When a surface Ru atom (bonded to 6 Al and 4 Ru, and to N of the adsorbate; 0.2 Å above the adsorbate-free surface's top heavy atom) beside intact adsorbed MeNH2 on clean RuAl(110) (coverage 1.00 per nm²) is calculated with PBEsol ΔSCF on r²SCAN+rVV10 geometries (remark: its lab check passed, but had no case like this), the Ru 3d5/2 core-level shift with respect to the substrate line is 0.23 eV.